DFT results

crystal & space group & system & functional & lowest zone-centre optic mode frequency (negative when imaginary) [cm^-1] \\
\hline
α-quartz SiO$_{2}$ & #154 & uniaxial [1$\bar{1}$00] strain of +1% & non-SCC DFTB (tight binding) & 106.8 \\
Ni$_{2}$Zn$_{2}$SbAs & #99 & uniaxial [001] strain of -1% & GGA-PBEsol & 90.25 \\
tetragonal ZrOS & #129 & - & PET-OMat-S (machine-learned potential) & 152.7 \\
CdHgSSe & #160 & - & Stillinger-Weber (force field) & 67.85 \\